Simulation summary

CaLa₂Ta₂N₆ (space group I4/mmm, No. 139)
functional: r2SCAN + spin-orbit coupling
magnitude of the valence-band spin splitting: 0.00 meV
valence-band spin-splitting strength αv: 0.00 eV Å
spin splitting of the conduction band: 0.00 meV
conduction band spin splitting parameter αc: 0.00 eV Å